When CO2* dissociation to CO* + O* on O/Ir(211) with an initial coverage of 5.5 O atoms/nm² (in-plane cell area 1.09 nm²) is calculated with optB88-vdW//rev-vdW-DF2 (remark: the same calculation in rev-vdW-DF2 missed its lab check on clean surfaces' barriers; it binds differently on the clean surface), the transition-state destabilisation relative to the clean surface, both energies referenced to the gas (positive = less stable) is 0.78 eV.